Formula; Space group; Case; Functional; Remark; Result
BaYPdNiO5; P4mm; -; r2SCAN+rVV10; -; DOS near E_F (about ±0.2 eV) 0.284 states/eV per atom
Rh8Cu; I4/mmm; +3% shear strain between [001] and [100]; GGA-PBEsol; -; "DOS near E_F (about ±0.2 eV) 1.668 states/eV per atom; strain-induced change in total energy 6.194 meV/atom; shearing stress (τ) 4.903 GPa"
NiCuAl; Imma; at p = 6 GPa; GGA-PBEsol; -; DOS near E_F (about ±0.2 eV) 0.487 states/eV per atom
Ga2SeTe2; R-3m; on the lattice of Sb2SeTe2; rVV10; -; "DOS near E_F (about ±0.2 eV) 0.612 states/eV per atom; elastic stiffness coefficient c11 -51.26 GPa; elastic stiffness coefficient c12 102.7 GPa; elastic stiffness coefficient c13 -1.82 GPa; elastic stiffness coefficient c33 -10.30 GPa; elastic stiffness coefficient c44 0.95 GPa"
FeRu₄In₅; P4/mmm; at p = 5 GPa; GGA-PBEsol; -; "DOS near E_F (about ±0.2 eV) 1.098 states/eV per atom; spin polarisation near the Fermi level -27.01 %; maximum local spin moment 2.046 μB"
Ta₂Cr; I4/mmm; [110] axis strained uniaxially by -0.5%; r²SCAN; -; "DOS near E_F (about ±0.2 eV) 1.115 states/eV per atom; ⟨v_F⟩ 3.817 10⁵ m/s; strain-induced change in total energy 0.096 meV/atom; σ_uniaxial (tensile > 0) -0.345 GPa"
PtTe₂; P6₃/mmc; -; v2-sregTM; -; DOS near E_F (about ±0.2 eV) 0.442 states/eV per atom
Co₇Ni₂; P3̄1m; -; GGA-PBEsol; -; "DOS near E_F (about ±0.2 eV) 1.016 states/eV per atom; spin polarisation near the Fermi level -70.10 %; shear modulus (VRH average) 119.4 GPa; aggregate Young's modulus Y (VRH) 307.4 GPa; elastic stiffness coefficient c11 435.1 GPa; elastic stiffness coefficient c12 160.6 GPa"
LiMgLa2Co2Si4; C222; -; HSEsol; doubtful; "DOS near E_F (about ±0.2 eV) 0.231 states/eV per atom; spin polarisation near the Fermi level -4.78 %"
Au₅Cu₄Bi; P3m1; -; r2SCAN+SOC; -; DOS near E_F (about ±0.2 eV) 0.352 states/eV per atom
Ni₂RuAl₄; R3m; -; HSE; doubtful: the average over energy may be far from the value at the Fermi level itself, and can even change the other way; DOS near E_F (about ±0.2 eV) 0.386 states/eV per atom
FeIr₂Co; Pmmn; -; vdW-DF-cx; -; "DOS near E_F (about ±0.2 eV) 1.294 states/eV per atom; spin polarisation near the Fermi level 26.65 %; maximum local spin moment 1.919 μB"
Co4CuIn; F-43m; spins tetrahedral; DFT-LDA; -; "DOS near E_F (about ±0.2 eV) 1.727 states/eV per atom; maximum local spin moment 0.627 μB"
Ti₂S₂SeTe; Cm; at p = 1 GPa; mBEEF; -; DOS near E_F (about ±0.2 eV) 0.272 states/eV per atom
Ti₆SnBi₂; P6̄2m; in the unit cell of Zr₆SnBi₂; r2SCAN+SOC; -; DOS near E_F (about ±0.2 eV) 1.024 states/eV per atom
ordered PbTe₀.₅Se₀.₅; P4/mmm; -; AM05; -; DOS near E_F (about ±0.2 eV) 0.698 states/eV per atom
2H-TaS₂; -; -0.5% (0001) biaxial strain; r2SCAN+D3(BJ); -; "DOS near E_F (about ±0.2 eV) 0.746 states/eV per atom; strain-induced change in total energy 0.829 meV/atom; average of the two in-plane principal stresses (tension taken as positive) -1.495 GPa"
TiNiAl₆; C2/m; at p = 10 GPa; r2SCAN+rVV10; -; DOS near E_F (about ±0.2 eV) 0.364 states/eV per atom
InGa3N3Sb; Cm; +1.2% biaxial strain in the (001) plane; r²SCAN; doubtful; "DOS near E_F (about ±0.2 eV) 0.156 states/eV per atom; strain-induced change in total energy 1.202 meV/atom"
IrNi₅; P6̄2m; at p = 8 GPa; v2-sregTM; -; "DOS near E_F (about ±0.2 eV) 1.371 states/eV per atom; spin polarisation near the Fermi level -57.73 %; maximum local spin moment 0.737 μB"
Nb₄Ga₃; P6/mmm; -; LDA (VWN); -; DOS near E_F (about ±0.2 eV) 0.849 states/eV per atom
CoPd₄In₅; P4/mmm; -; GGA-PBEsol; -; "DOS near E_F (about ±0.2 eV) 0.400 states/eV per atom; spin polarisation near the Fermi level -4.28 %; maximum local spin moment 0.651 μB"
Ti₂WSe₆; C2/m; -; r2SCAN+rVV10; -; DOS near E_F (about ±0.2 eV) 0.537 states/eV per atom
Y₂O; P3̄m1; -; r²SCAN; -; "DOS near E_F (about ±0.2 eV) 0.986 states/eV per atom; ⟨v_F⟩ 2.943 10⁵ m/s; shear modulus (VRH average) 38.69 GPa; aggregate Young's modulus Y (VRH) 100.8 GPa; elastic stiffness coefficient c11 167.2 GPa; elastic stiffness coefficient c12 41.41 GPa"
Sc₂HfPd; P4/mmm; -; r²SCAN; -; "DOS near E_F (about ±0.2 eV) 1.113 states/eV per atom; ⟨v_F⟩ 2.952 10⁵ m/s; shear modulus (VRH average) 41.59 GPa; aggregate Young's modulus Y (VRH) 108.6 GPa; elastic stiffness coefficient c11 163.9 GPa; elastic stiffness coefficient c12 59.07 GPa"
Ti₂Mo₂Ru; I4/mmm; [100] axis strained uniaxially by +1.2%; DFT-LDA; -; DOS near E_F (about ±0.2 eV) 0.497 states/eV per atom
Co2FeB2; P4/mbm; -; LAK; doubtful: it relaxed to a cell whose proportions differ from the given one's by over 8%; "DOS near E_F (about ±0.2 eV) 0.374 states/eV per atom; spin polarisation near the Fermi level -52.73 %; maximum local spin moment 2.874 μB"
HfRh₄Zn₂Si; P4/mmm; -; HSE; -; "DOS near E_F (about ±0.2 eV) 0.157 states/eV per atom; shear modulus (VRH average) 84.99 GPa; aggregate Young's modulus Y (VRH) 225.3 GPa; elastic stiffness coefficient c11 324.9 GPa; elastic stiffness coefficient c12 135.8 GPa; elastic stiffness coefficient c13 184.7 GPa"
LaCuGe; P6̄m2; biaxially strained by +1.5% in the (0001) plane, cell otherwise fixed; vdW-DF3-opt1; -; "DOS near E_F (about ±0.2 eV) 0.627 states/eV per atom; ⟨v_F⟩ 2.723 10⁵ m/s; strain-induced change in total energy 5.509 meV/atom; average of the two in-plane principal stresses (tension taken as positive) 3.197 GPa"
HfAlGa2; P4/mmm; -; GGA-PBEsol; -; "DOS near E_F (about ±0.2 eV) 0.427 states/eV per atom; ⟨v_F⟩ 7.759 10⁵ m/s; shear modulus (VRH average) 43.13 GPa; aggregate Young's modulus Y (VRH) 114.3 GPa; elastic stiffness coefficient c11 143.6 GPa; elastic stiffness coefficient c12 91.51 GPa"
BaRh₃Zn₂; P6/mmm; -3.6% (0001) biaxial strain; vdW-DF-C09; doubtful: the average over energy may be far from the value at the Fermi level itself, and can even change the other way; DOS near E_F (about ±0.2 eV) 1.183 states/eV per atom
ZnAuSb; P6₃mc; +1.5% (0001) biaxial strain; GGA-PBEsol; -; "DOS near E_F (about ±0.2 eV) 0.353 states/eV per atom; average of the two in-plane principal stresses (tension taken as positive) 0.723 GPa"